Calculated properties

At the DFT-LDA level, CuMgSe$_2$ (P4mm, no. 99) shows a computed band gap of 0.00 eV.
According to LAK, C$_2$N$_3$Zr$_5$ (R$\bar{3}$m, no. 166) has a density of states within about 0.2 eV of the Fermi level of 0.239 states/eV per atom.
At the GGA-PBEsol level, Ba$_2$O$_6$SnTi (P4/mmm, no. 123) (external pressure of 4 GPa) shows a volume of 13.1 Å³/atom.
According to r²SCAN, Al$_8$Cu$_3$Ti (C222, no. 21) has a density of states within about 0.4 eV of the Fermi level of 0.374 states/eV per atom.
At the GGA-PBEsol level, NiSi$_2$ (Fm$\bar{3}$m, no. 225) (-3% [001] uniaxial strain) (remark: without LO-TO splitting) shows a highest zone-center phonon of 368 cm-1.
According to GW (G0W0@PBE), Al$_2$BGaN$_4$ (Pmm2, no. 25) has a computed smallest direct gap of 4.334 eV.
At the GGA-PBEsol level, a sheet of SnSe (+2.4% biaxial strain in its plane) shows an electron affinity of 3.64 eV.
According to RPBE, a freestanding sheet of BiSbSeTe$_2$ (under an in-plane biaxial strain of +4%) has an energy relative to the unstrained cell of 21.88 meV/atom and a mean in-plane stress, positive in tension of 2.517 N/m.
At the GGA-PBEsol level, P$_2$Ru$_3$Ta$_3$ (Pm, no. 6) shows a volume of 15.0 Å³/atom.
At the GGA-PBEsol level, ordered In$_{0.5}$Ga$_{0.5}$N (P$\bar{4}$m2, no. 115) (+3% [001] uniaxial strain) shows an energy relative to the unstrained cell of 4.627 meV/atom and a uniaxial stress, positive in tension of 3.995 GPa.
At the HSE06@PBE level, tetragonal C$_2$Sr (I4/mmm, no. 139) shows a computed smallest direct gap of 3.758 eV.
At the GGA-PBEsol level, KLaSn2O6 (P4/mmm) (+2% biaxial strain in the (001) plane) shows a computed band gap of 1.17 eV.